Computed values

## single Mg adatom at a close-packed step on the Ag(100) surface
GGA-PBEsol results
remark: the same calculation in r2SCAN+rVV10 missed its lab check on barriers
migration barrier on the upper terrace, by hopping: 0.393 eV
energy barrier for hops parallel to the step, at its lower edge: 0.276 eV
Ea for step descent by hopping (initial state at the upper step edge): 0.585 eV
additional step-edge barrier for hopping down, taken as descent saddle energy minus terrace saddle energy: 0.302 eV
exchange barrier for interlayer transport down the step, measured from the upper-edge site: 0.431 eV
Ehrlich–Schwoebel barrier for exchange (step-descent saddle energy minus terrace saddle energy): 0.148 eV

## single Bi adatom at a square-microfacet (A-type) step on the Ru(0001) surface
RPBE results
remark: the same calculation in r2SCAN+rVV10 missed its lab check on barriers
migration barrier on the upper terrace, by hopping: 0.128 eV
energy barrier for hops parallel to the step, at its lower edge: 0.428 eV
Ea for step descent by hopping (initial state at the upper step edge): 0.335 eV
additional step-edge barrier for hopping down, taken as descent saddle energy minus terrace saddle energy: 0.287 eV